Computed values

| Formula | Symmetry | Theory | Result |
|---|---|---|---|
| tetragonal BeNa2SiSe4 | I-4, tetragonal | r²SCAN | one-third of the trace of the high-frequency dielectric tensor 4.798; direction-averaged n(0) 2.190; birefringence n∥ − n⊥ relative to the optic axis -0.012 |
| tetragonal HfSb2 | I4/mcm, tetragonal | LAK | formation energy from the elements -0.29 eV per atom |